compound, symmetry, theory, remark, result
LaNiGaSi, Cmcm, MACE-MPA-0 (machine-learned potential), without LO-TO splitting, highest Γ-point phonon frequency 268 cm⁻¹
Pt5Zn3, "Cmmm, orthorhombic", PBEsol+SOC, -, mean density of states in a window of roughly ±0.2 eV centred on E_F 0.552 states/eV per atom